Crystal  Space group  System  Functional  DOS near EF (about ±0.4 eV) [states/eV per atom]
ordered NbAs0.25P0.75  Cm  Ge on the As site (site 2 of 2), substituted fraction x = 1/4  DFT (PBEsol)  0.372